Simulation summary

| crystal | symmetry | method | V/N [Å3/atom] |
|---|---|---|---|
| Ca2ZnTe3 | P-3m1 | DFT-r2SCAN | 29.4 |